DFT results

Compound, Symmetry, Case, Method, Remark, Result
VN, P-6m2, zinc substituting for vanadium, r2SCAN, not checked against measurements; a structure wasn't relaxed in its final electronic state, heat of solution of zinc (references: bulk Zn and bulk V) 4.77 eV
TiTaN2, I41/amd, "gold at an interstitial site, ordered phase of the alloy", PBEsol on r2SCAN geometries, not checked against measurements; it pushes an atom of N off its site, "dissolution energy of Au, referenced to bulk Au 10.66 eV"
Re interstitial in a-Ru50Ti50, -, "relaxation started from the biggest holes in the network, averaged over sites", r2SCAN, not checked against measurements; a learned potential made the glass, heat of solution relative to bulk Re 0.96 eV
TaB2, P6/mmm, germanium substituting for boron, PBEsol on r2SCAN geometries, not checked against measurements, heat of solution of germanium (references: bulk Ge and bulk B) 5.18 eV
V2AlC, P63/mmc, germanium substituting for carbon, optB86b-vdW on r2SCAN geometries, not checked against measurements, "Ge impurity formation energy, referenced to bulk Ge and diamond 4.81 eV"
NbB2, P6/mmm, gold substituting for boron, r2SCAN, not checked against measurements; the ideal crystal is unstable in this method, heat of solution of gold (references: bulk Au and bulk B) 4.23 eV
NiSi, Pnma, "C trapped at a vacancy of Ni, C surrounded by 4 Si and 1 Ni, including the cost of creating the vacancy, relative to C in diamond and pure elemental Ni", PBEsol on rescaled r2SCAN geometries, not checked against measurements, solution energy without ZPE correction 3.53 eV
NbN, P-6m2, antimony substituting for niobium, optB86b-vdW on r2SCAN geometries, not checked against measurements, heat of solution of antimony (references: bulk Sb and bulk Nb) 5.46 eV